First-principles data

Calculations on C at an interstitial site of the Σ9(221)[1-10] STGB in NiAl with the CsCl structure (with 1.35 solute atoms per square nanometre) with DFT-r2SCAN (remark: not checked against measurements; a lower structure may exist) yield an energy of segregation from the same kind of site in bulk NiAl to the most stable site (negative if bound) of -1.14 eV.

Calculations on the reaction O-GaEt2* → O-GaHEt* + CH2=CH2 (β-hydride elimination; following O-H* + GaEt3 → O-GaEt2* + C2H6; the grafted Ga is bonded to one O and one OH of the surface) on α-cristobalite SiO2(101) with 4.9 single silanols per nm² (1.63 nm² cell) with HSE06-D3(BJ)//r²SCAN+rVV10 (remark: not checked against measurements) yield a reaction energy including product desorption of 1.85 eV, a reaction energy to separated products at the most favourable site found of 1.47 eV, a ΔE(ads. products), pre-desorption reaction energy of 1.39 eV and an energy needed to release the adsorbed product into the gas phase of 0.46 eV.

With r²SCAN+rVV10, we obtain for HfCl4 adsorbed on a full inhibitor layer of ethanol (bound by EtOH → C2H5O* + H*; 5.1 per nm²), less one molecule per cell, on bare C54-TiSi2(001) (1.57 nm² cell) (remark: not checked against measurements; the slab has a lower form) a molecular adsorption energy (negative if bound) of -0.57 eV.

Calculations on a pair made of a cadmium substitutional on gallium and a hydrogen interstitial in wurtzite gallium nitride (P63mc, #186) (q = 0, point group Cs) with RPBE at r²SCAN's lattice yield a H–N bond length at the defect of 1.033 Å and a H···A distance (A = nearest acceptor faced by the defect H, here N) of 2.189 Å.

With ωB97X-D3(BJ), we obtain for gaseous Ge(SiH3)4 (name: tetrakis(silyl)germane) a r(Ge-Si) (center to ligand) of 2.357 Å and a Si–Ge–Si valence angle of 109 degrees.

Calculations on the reaction Ru(tmm)(CO)3 → Ru(tmm)(CO)2* + CO* (Ru(tmm)(CO)3 = tricarbonyl(trimethylenemethane)ruthenium) at a full inhibitor layer of acetylacetone (enol) (bound by Hacac → C5H7O2* + ½ H2; 2.4 per nm²) on bare Pt(111) (1.67 nm² cell, gas at 10 Pa) with transition-state theory on optB88-vdW//r²SCAN+rVV10 (remark: not checked against measurements; a higher saddle may lie on the way; from a constrained structure, not a true saddle; with estimated vibrations) yield a log10(k/s⁻¹) from the adsorbed state at 250 °C of -16.1.

With DFT-PBEsol, we obtain for the band of the O-H stretch of weakly hydrogen-bonded OH bonded to Hf (one mode per cell) at the reacting site after the step Mo(CO)6 → Mo(CO)5* + CO on hydroxylated monoclinic HfO2(-111), with 2.3 terminal OH and 2.3 bridging OH per nm² (1.3 nm² cell) (remark: not checked against measurements; the product may have lower forms; rough, from few k-points) a sum of the two in-plane components of the infrared intensity per cell of 13 km/mol.

With LAK, we obtain for Si at Hf's lattice site in an m-HfO2(010) stack between TiN(001) electrodes, excess O 7.5 nm⁻² (distance to the outermost electrode plane 3.4 Å, interface 1, in HfO2 (monoclinic), coordination 7 O, sheet density 9.4×10¹³ cm⁻²) (remark: one site in one model; the defect moves or rebonds away from this site; includes a wider rearrangement of the stack; not checked against measurements) an E_form at the electrode E_F (vs. Si and hcp Hf) of 3.56 eV.

With r²SCAN-D4//ωB97X-D3(BJ), we obtain for the dissociative (e,2e) ionization of gas-phase MnBr(CO)3 to CO⁺ and neutral MnBr(CO)2 (remark: not checked against measurements) a thermodynamic threshold energy at 0 K of 15.49 eV.

Calculations on the gas-phase reaction Ti(SH)4 → Ti(SH)3 + SH with a collision-limit estimate on CCSD(T)//PBE0-D3(BJ) (remark: not checked against measurements) yield a log10 of the upper-bound first-order rate constant (s⁻¹) in the high-pressure limit at 200 °C of -14.9, a log10 of the upper-bound first-order rate constant (s⁻¹) in the high-pressure limit at 300 °C of -9.0 and a log10 of the upper-bound first-order rate constant (s⁻¹) in the high-pressure limit at 400 °C of -4.9.

Calculations on a cobalt substitutional in silicon-I (net charge -2, spin state S = 3/2, defect symmetry ~Td) with DFT-HSE06 (remark: sensitive to the k-mesh) yield a total spin-up minus spin-down population of the Co atoms of 2.34 electrons and a total spin-up minus spin-down population of the Si atoms of 0.66 electrons.

Calculations on the reaction RhCl2* → RhCl* + Cl* on Rh(211) with rev-vdW-DF2 yield a Rh-Cl bond length in the transition state (breaking bond) of 3.14 Å, an absolute value of the transition-state imaginary frequency, frozen slab of 59 cm^-1, a net charge on the adsorbate at the saddle point (Bader partitioning) of -0.65 e and a zero-point energy contribution to the forward activation barrier of -0.01 eV.

With ωB97X-D3(BJ), we obtain for gaseous Ru(EtCp)Et(CO) (name: carbonyl(ethyl)(ethylcyclopentadienyl)ruthenium) a Hirshfeld partial charge on ruthenium of 0.29 e, a net Hirshfeld charge on the ethylcyclopentadienyl (EtCp) ligand of -0.07 e, a Hirshfeld charge on the ethyl group of -0.09 e and a carbonyl ligand Hirshfeld charge q(CO) of -0.13 e.

Calculations on Al(CH3)3Cl* + RuCl(CO)3* → Ru(CH3)Cl(CO)3* + Al(CH3)2Cl* on Ru(0001) with optB88-vdW//rev-vdW-DF2 (remark: this method puts whole depositions too far uphill; a bond is so stretched that an adsorbate may be little more than its pieces) yield an energy of reaction with all species adsorbed separately of 0.83 eV.

Calculations on Mo-doped β-Ga2O3 (C2/m, 8.33% of Ga sites substituted, 3.2×10²¹ cm⁻³) (r2SCAN cell dimensions of the dopant-free crystal, periodic neutral dopants on 6-coordinate sites with O ligands, spin-orbit effects excluded) with DFT-r2SCAN (remark: not checked against measurements) yield a VBM shift upon doping, with host-core alignment of -0.076 eV, a fraction of spectral weight preserved at the valence band edge of 96 %, a Mo contribution to the valence band maximum of 0.3 %, a VBM spin splitting (minority − majority) of 0.044 eV, an E_C(doped) − E_C(undoped) with the host cores aligned of 0.249 eV and a spectral weight retained by the conduction band edge of 91 %.

With scalar-relativistic Hartree-Fock, we obtain for an isolated pair of neutral Ga and Kr atoms (lowest electronic state found, relative to the separate atoms) (remark: not checked against measurements) an interaction energy ΔE_int at 3.25 Å of 0.141 eV.

Calculations on the BBr + I⁺ + 2e⁻ channel in the electron ionization of gas-phase BBrI with CCSD(T)//ωB97X-D3(BJ) (remark: not checked against measurements) yield a thermodynamic threshold energy at 0 K of 12.07 eV.

Calculations on an O atom (neighbours Ga at 1.87 Å (which has 4 O), Ga at 2.03 Å (4 O), In at 2.21 Å (5 O), In at 2.28 Å (5 O); 2.63 Å from the defect) at interstitial H (charge -1; as H on metal; nearest metals Ga at 1.6 Å, In at 2.6 Å, Zn at 2.7 Å, In at 3.4 Å and Ga at 3.6 Å) in low-density a-InGaZnO4 model with ρ = 4.75 g·cm⁻³ with LAK ΔSCF on r²SCAN geometries (remark: not checked against measurements; a learned potential made the glass; usually not the lowest form at this charge; without the cell's charged background, about 0.2 eV higher per unit of positive charge) yield a ΔE_B(O 1s) with respect to the pristine-film O average of 0.35 eV.

Calculations on the Al_Hf defect in an MIM stack of orthorhombic Hf0.5Zr0.5O2 between W(001) electrodes (site with 6 O ligands inside the orthorhombic Hf0.5Zr0.5O2 layer, 3.1 Å away from the electrode's last atomic plane at interface 1, areal concentration 7.5×10¹³ per cm²) with LAK (remark: one site in one model) yield a defect-induced gain in Bader electrons of the electrode of -0.41 and a net Bader charge of the Al atom of 2.58 e.

With B2GP-PLYP-D3(BJ)//ωB97X-D3(BJ), we obtain for the gas-phase dissociation ZrCp(OH)2 → Zr(OH)2 + Cp (remark: not checked against measurements; a ground state's spin is unsure) a bond dissociation energy D_0 of 4.75 eV.

Calculations on RbAu5 (P6/mmm, #191) (at the r2SCAN equilibrium geometry) with PBEsol + Boltzmann transport with a constant mean free path (remark: the same calculation in r2SCAN missed its lab check; a component's sign depends on the scattering that is assumed) yield an ordinary Hall coefficient R_0 at 295 K in a weak field parallel to a (negative for electron-like carriers) of -1.02 ×10⁻¹⁰ m³/C, a R_H (ordinary, B → 0, B ∥ c, T = 295 K, negative if electron-like) of -3.33 ×10⁻¹⁰ m³/C and an ordinary ⟨R_H⟩ (295 K, B → 0, orientation average) of -1.79 ×10⁻¹⁰ m³/C.

Calculations on the reaction CoCl* → Co* + Cl* on Si-terminated CoSi2(111) with RPBE//rev-vdW-DF2 (remark: this method puts whole depositions too far uphill) yield an energy of reaction with all species adsorbed separately of 0.02 eV.

Calculations on the band of the wag of NH2 bonded to Al (one mode per cell) at the reacting site after the step N-H* + HfCl4 → N-HfCl3* + HCl on AlN(10-10), with one NH2 on each top Al and one H on each top N (0.9 nm² cell) with DFT-PBEsol (remark: not checked against measurements; the product may have lower forms; less sure, as it couples to atoms that were held) yield a per-cell infrared absorption intensity for light polarized normal to the surface of 4.2 km/mol.

With r²SCAN+rVV10, we obtain for the reaction Si-O + NH3 → Si-NH2 + H-O of one molecule with one Si-O bond in glassy Al2SiO5 (at one 1.66 Å bond picked as typical, with the attacked Si bonded to 4 O, and the leaving O to 1 Si and 2 Al at angles of 106° and 116° to the bond, with the molecule beside it, before it reacts) (remark: a learned potential made the glass; other bonds change too) a separation between the Si under attack and the departing O of 1.68 Å, a distance from the molecule-derived N to the attacked Si site of 3.51 Å, a distance between the attacking molecule's nitrogen and the transferring hydrogen of 1.03 Å and a separation between the departing oxygen and the hydrogen being transferred of 2.77 Å.